| Formula | Space group | Case | Theory | τ_4ph⁻¹/τ_tot⁻¹ for heat-carrying modes (r2SCAN-BTE, T = 200 K) [%] | Phonon mean-free-path at a normalised accumulated thermal conductivity of 0.5 at 200 K (Peierls–Boltzmann equation, r²SCAN) [nm] |
|---|---|---|---|---|---|
| monoclinic Cs5TaCu2P4 | P21/c | temperature: 200 | r²SCAN | 13 | 1.6 |